| Crystal | Space group | System | Theory | Cell volume per atom [Å^3/atom] |
|---|---|---|---|---|
| Sr4GeTe2 | Pnma, no. 62 | no spin | r2SCAN+rVV10 | 36.5 |
| TiTeO5 | P2_1/c, no. 14 | - | r²SCAN | 11.1 |
| Ti31S32 | Cm, no. 8 | - | r²SCAN | 15.0 |
| In2(CN2)3 | P6_3/mcm, no. 193 | - | r²SCAN | 13.9 |
| RbAlTi2N4 | R-3m, no. 166 | - | r2SCAN+rVV10 | 11.2 |
| La9O9(O3)(O2)4 | C2/m, no. 12 | - | r²SCAN | 15.5 |
| Li24CuZn7P4 | P3m1, no. 156 | - | PBEsol | 13.6 |
| Hf20TlC16Sb8 | P-3m1 | - | r2SCAN+rVV10 | 17.4 |
| Hg2GeSiP4 | I-4, no. 82 | - | r²SCAN | 21.8 |
| LaYO2F2 | R3m, no. 160 | - | HSE06 | 14.5 |
| PtInSn | P4/nmm, no. 129 | - | r²SCAN | 22.2 |
| Ni26Pt5AuGe29Si2B | Pm | - | r²SCAN | 13.7 |